r2SCAN+rVV10 predicts that hexagonal ScYH2Cl4 [P-6m2, hexagonal] has a me* (DOS) of 6.7 m0, an effective DOS Nc (T = 300 K) of 4.4e+20 cm⁻³, an E_CB2 − E_CB1 of 0.00 eV, a hole effective mass of 3.3 m0, an effective hole mass for density of states calculations of 3.9 m0 and a NV (300 K) of 1.9e+20 cm⁻³.

r²SCAN predicts that CaPu(PO4)2 [C2/m] has a me* (DOS) of 20 m0, an effective DOS Nc (T = 300 K) of 2.3e+21 cm⁻³, an energy difference from the first conduction band to the next with the same spin of 0.51 eV, a ΔE from CBM to opposite-spin CBM of 0.93 eV, a hole effective mass of 8.1 m0 and an effective hole mass for density of states calculations of 5.8 m0.

r2SCAN+rVV10 gives C3H8NNaO6S [P21/c] a me* (DOS) of 16 m0, an effective DOS Nc (T = 300 K) of 1.6e+21 cm⁻³, an E_CB2 − E_CB1 of 0.00 eV, a hole effective mass of 2.3 m0, an effective hole mass for density of states calculations of 5.8 m0 and a NV (300 K) of 3.5e+20 cm⁻³.

r2SCAN+U+rVV10 predicts that triclinic MoCsH2Br8 [P-1, triclinic] has a me* (DOS) of 0.93 m0, an effective DOS Nc (T = 300 K) of 2.2e+19 cm⁻³, an energy difference from the first conduction band to the next with the same spin of 0.22 eV, a ΔE from CBM to opposite-spin CBM of 1.40 eV, a hole effective mass of 2.6 m0 and an effective hole mass for density of states calculations of 3.0 m0.

r2SCAN+U+rVV10 gives RbMoCl6 [Cm] a me* (DOS) of 6.9 m0, an effective DOS Nc (T = 300 K) of 4.6e+20 cm⁻³, an energy difference from the first conduction band to the next with the same spin of 0.01 eV, a hole effective mass of 15 m0, an effective hole mass for density of states calculations of 13 m0 and a NV (300 K) of 1.1e+21 cm⁻³.

r²SCAN gives PdAs2O6 [P-31m] a me* (DOS) of 8.1 m0, an effective DOS Nc (T = 300 K) of 5.7e+20 cm⁻³, an energy difference from the first conduction band to the next with the same spin of 0.14 eV, a hole effective mass of 5.0 m0, an effective hole mass for density of states calculations of 15 m0 and a NV (300 K) of 1.4e+21 cm⁻³.

r2SCAN+rVV10 gives rhombohedral Rb3AgSe2 (rubidium silver selenide) [R-3c, rhombohedral] a me* (DOS) of 0.39 m0, an effective DOS Nc (T = 300 K) of 6e+18 cm⁻³, an E_CB2 − E_CB1 of 1.22 eV, a hole effective mass of 16 m0, an effective hole mass for density of states calculations of 19 m0 and a NV (300 K) of 2.1e+21 cm⁻³.

r2SCAN+rVV10 predicts that triclinic C8H12BClN4Se2Zn [P-1, triclinic] has a me* (DOS) of 2.0 m0, an effective DOS Nc (T = 300 K) of 7.3e+19 cm⁻³, an E_CB2 − E_CB1 of 0.13 eV, a hole effective mass of 4.1 m0, an effective hole mass for density of states calculations of 3.3 m0 and a NV (300 K) of 1.5e+20 cm⁻³.

r²SCAN gives Sr2Cu2ZnO2Se2 [I4/mmm] a me* (DOS) of 0.18 m0, an effective DOS Nc (T = 300 K) of 2e+18 cm⁻³, an E_CB2 − E_CB1 of 1.50 eV, a hole effective mass of 1.1 m0, an effective hole mass for density of states calculations of 3.3 m0 and a NV (300 K) of 1.5e+20 cm⁻³.

r²SCAN predicts that monoclinic Ba2Cu4USe6 (barium copper uranium selenide) [P2_1/c, monoclinic] has a me* (DOS) of 2.9 m0, an effective DOS Nc (T = 300 K) of 1.2e+20 cm⁻³, an energy difference from the first conduction band to the next with the same spin of 0.00 eV, a ΔE from CBM to opposite-spin CBM of 0.56 eV, a hole effective mass of 2.8 m0 and an effective hole mass for density of states calculations of 2.0 m0.

When TlCl (Pm-3m) is measured, the hole mass is 0.98 m_e (CsCl structure, along perpendicular, polaron mass, X point). r2SCAN+rVV10 predicts that B2 TlCl has a me* (DOS) of 0.52 m0, an effective DOS Nc (T = 300 K) of 9.4e+18 cm⁻³, an E_CB2 − E_CB1 of 4.41 eV, a hole effective mass of 0.46 m0, an effective hole mass for density of states calculations of 0.95 m0 and a NV (300 K) of 2.3e+19 cm⁻³.

r²SCAN gives BaCaSn [P63mc] a me* (DOS) of 0.65 m0, an effective DOS Nc (T = 300 K) of 1.3e+19 cm⁻³, an E_CB2 − E_CB1 of 1.34 eV, a hole effective mass of 0.59 m0, an effective hole mass for density of states calculations of 1.7 m0 and a NV (300 K) of 5.4e+19 cm⁻³.

r2SCAN+rVV10 predicts that rhombohedral Ag2ZrBr6 (silver zirconium bromide) [R-3, rhombohedral] has a me* (DOS) of 7.8 m0, an effective DOS Nc (T = 300 K) of 5.5e+20 cm⁻³, an E_CB2 − E_CB1 of 0.16 eV, a hole effective mass of 3.0 m0, an effective hole mass for density of states calculations of 9.7 m0 and a NV (300 K) of 7.6e+20 cm⁻³.

r2SCAN+rVV10 gives tetragonal Sr8AuSb5 (strontium gold antimonide) [I-4, tetragonal] a me* (DOS) of 8.4 m0, an effective DOS Nc (T = 300 K) of 6.2e+20 cm⁻³, an E_CB2 − E_CB1 of 0.07 eV, a hole effective mass of 1.2 m0, an effective hole mass for density of states calculations of 2.7 m0 and a NV (300 K) of 1.1e+20 cm⁻³.

r2SCAN+rVV10 gives monoclinic C19H16BrOP [P2_1, monoclinic] a me* (DOS) of 9.8 m0, an effective DOS Nc (T = 300 K) of 7.7e+20 cm⁻³, an E_CB2 − E_CB1 of 0.00 eV, a hole effective mass of 15 m0, an effective hole mass for density of states calculations of 7.7 m0 and a NV (300 K) of 5.3e+20 cm⁻³.

r2SCAN+U predicts that triclinic Ca(VO)2(PO4)2·4H2O [P1, triclinic] has a me* (DOS) of 11 m0, an effective DOS Nc (T = 300 K) of 9.7e+20 cm⁻³, an energy difference from the first conduction band to the next with the same spin of 0.00 eV, a ΔE from CBM to opposite-spin CBM of 0.75 eV, a hole effective mass of 6.1 m0 and an effective hole mass for density of states calculations of 4.9 m0.

r²SCAN predicts that monoclinic Ca2CmTaO6 [Pc, monoclinic] has a me* (DOS) of 1.5 m0, an effective DOS Nc (T = 300 K) of 4.7e+19 cm⁻³, an energy difference from the first conduction band to the next with the same spin of 0.12 eV, a ΔE from CBM to opposite-spin CBM of 0.42 eV, a hole effective mass of 17 m0 and an effective hole mass for density of states calculations of 7.5 m0.

r2SCAN+rVV10 gives Li2SmHoTe4 [P2/m] a me* (DOS) of 0.87 m0, an effective DOS Nc (T = 300 K) of 2e+19 cm⁻³, an E_CB2 − E_CB1 of 0.02 eV, a hole effective mass of 0.55 m0, an effective hole mass for density of states calculations of 1.4 m0 and a NV (300 K) of 4e+19 cm⁻³.

r²SCAN gives trigonal RbFrSeO3 [P-3m1, trigonal] a me* (DOS) of 3.1 m0, an effective DOS Nc (T = 300 K) of 1.4e+20 cm⁻³, an E_CB2 − E_CB1 of 0.19 eV, a hole effective mass of 3.3 m0, an effective hole mass for density of states calculations of 7.8 m0 and a NV (300 K) of 5.5e+20 cm⁻³.

r²SCAN predicts that SrPdGeO5 [C2/c] has a me* (DOS) of 1.2 m0, an effective DOS Nc (T = 300 K) of 3.4e+19 cm⁻³, an E_CB2 − E_CB1 of 0.39 eV, a hole effective mass of 2.2 m0, an effective hole mass for density of states calculations of 7.6 m0 and a NV (300 K) of 5.3e+20 cm⁻³.

r²SCAN predicts that orthorhombic Cu2BaGeS4 [I222, orthorhombic] has a me* (DOS) of 0.46 m0, an effective DOS Nc (T = 300 K) of 7.9e+18 cm⁻³, an E_CB2 − E_CB1 of 1.66 eV, a hole effective mass of 0.70 m0, an effective hole mass for density of states calculations of 0.70 m0 and a NV (300 K) of 1.5e+19 cm⁻³.

r²SCAN predicts that cubic MgNbOsGa intermetallic [F-43m, cubic] has a me* (DOS) of 0.78 m0, an effective DOS Nc (T = 300 K) of 1.7e+19 cm⁻³, an E_CB2 − E_CB1 of 1.08 eV, a hole effective mass of 0.51 m0, an effective hole mass for density of states calculations of 2.1 m0 and a NV (300 K) of 7.7e+19 cm⁻³.

r2SCAN+rVV10 gives C17H15NO5 [P-1] a me* (DOS) of 10 m0, an effective DOS Nc (T = 300 K) of 8e+20 cm⁻³, an E_CB2 − E_CB1 of 0.03 eV, a hole effective mass of 20 m0, an effective hole mass for density of states calculations of 9.9 m0 and a NV (300 K) of 7.8e+20 cm⁻³.

r²SCAN predicts that tetragonal Na2GdYO4 (sodium gadolinium yttrium oxide) [I-4m2, tetragonal] has a me* (DOS) of 0.46 m0, an effective DOS Nc (T = 300 K) of 7.8e+18 cm⁻³, an energy difference from the first conduction band to the next with the same spin of 0.05 eV, a hole effective mass of 1.8 m0, an effective hole mass for density of states calculations of 9.3 m0 and a NV (300 K) of 7.2e+20 cm⁻³.

r2SCAN+rVV10 predicts that trigonal KTlPaCl6 (potassium thallium protactinium chloride) [P-31c, trigonal] has a me* (DOS) of 16 m0, an effective DOS Nc (T = 300 K) of 1.6e+21 cm⁻³, an energy difference from the first conduction band to the next with the same spin of 0.00 eV, a ΔE from CBM to opposite-spin CBM of 0.35 eV, an effective hole mass for density of states calculations of 22 m0 and a NV (300 K) of 2.6e+21 cm⁻³.

r2SCAN+U gives triclinic MgMo2O10P2 [P1, triclinic] a me* (DOS) of 7.3 m0, an effective DOS Nc (T = 300 K) of 4.9e+20 cm⁻³, an energy difference from the first conduction band to the next with the same spin of 0.15 eV, a hole effective mass of 2.1 m0, an effective hole mass for density of states calculations of 7.5 m0 and a NV (300 K) of 5.1e+20 cm⁻³.

r2SCAN+rVV10 predicts that monoclinic Rb3K2TlCl6 (rubidium potassium thallium chloride) [C2/m, monoclinic] has a me* (DOS) of 1.4 m0, an effective DOS Nc (T = 300 K) of 4e+19 cm⁻³, an E_CB2 − E_CB1 of 0.45 eV, a hole effective mass of 6.1 m0, an effective hole mass for density of states calculations of 9.9 m0 and a NV (300 K) of 7.8e+20 cm⁻³.

r2SCAN+rVV10 predicts that C6H6ClN [P21/c] has a me* (DOS) of 14 m0, an effective DOS Nc (T = 300 K) of 1.3e+21 cm⁻³, an E_CB2 − E_CB1 of 0.00 eV, a hole effective mass of 5.2 m0, an effective hole mass for density of states calculations of 8.3 m0 and a NV (300 K) of 6e+20 cm⁻³.

r2SCAN+U+rVV10 gives K3Mn2Br5Cl2 [I4/mmm] a me* (DOS) of 0.54 m0, an effective DOS Nc (T = 300 K) of 9.9e+18 cm⁻³, an energy difference from the first conduction band to the next with the same spin of 0.08 eV, a hole effective mass of 5.5 m0, an effective hole mass for density of states calculations of 7.1 m0 and a NV (300 K) of 4.8e+20 cm⁻³.

r2SCAN+rVV10 gives BaPdTe [P63/mmc] a me* (DOS) of 1.4 m0, an effective DOS Nc (T = 300 K) of 4.1e+19 cm⁻³, an E_CB2 − E_CB1 of 0.13 eV, a hole effective mass of 0.20 m0, an effective hole mass for density of states calculations of 0.40 m0 and a NV (300 K) of 6.4e+18 cm⁻³.

r²SCAN predicts that Ba2Be2HfO6 [R-3m] has a me* (DOS) of 1.7 m0, an effective DOS Nc (T = 300 K) of 5.4e+19 cm⁻³, an E_CB2 − E_CB1 of 0.02 eV, a hole effective mass of 1.3 m0, an effective hole mass for density of states calculations of 1.6 m0 and a NV (300 K) of 5.2e+19 cm⁻³.

r2SCAN+rVV10 predicts that triclinic Na2Cu2NpTe4 (sodium copper neptunium telluride) [P-1, triclinic] has a me* (DOS) of 6.4 m0, an effective DOS Nc (T = 300 K) of 4.1e+20 cm⁻³, an energy difference from the first conduction band to the next with the same spin of 0.04 eV, a hole effective mass of 1.9 m0, an effective hole mass for density of states calculations of 3.4 m0 and a NV (300 K) of 1.6e+20 cm⁻³.